Computed values

A neutral vacancy on the Zn sublattice (VZn) in monoclinic Pt$_5$Pd$_2$Zn [C2/m, No. 12] (32-atom cell, from the pure elements) was studied in HSE06 (remark: doubtful: it includes the strain energy of another functional's geometry), where its E$_{form}$ equals 2.6 eV.